At the PBEsol+SOC level, Rh3As2 in P-3m1, no. 164 shows a density of states within about 0.2 eV of the Fermi level of 1.051 states/eV per atom.